{"compound": "Co4Fe2TiZr", "space_group": "P4/mmm", "method": "r2SCAN", "theoretical band gap Eg [eV]": 0.0}